Simulation summary

cubic Tm2O3(110) covered by monoclinic HfS3(001) by r²SCAN+rVV10 with HSE06 band edges (remark: 4f levels left out) -> VBO (HfS3 − Tm2O3) -0.634 eV, CBO (HfS3 − Tm2O3) -4.34 eV
rhombohedral NiBr2(0001) covered by tetragonal MgF2(110), coincidence cell 2 by r²SCAN+rVV10 with HSE06 band edges -> VBO (MgF2 − NiBr2) -3.96 eV, CBO (MgF2 − NiBr2) 2.39 eV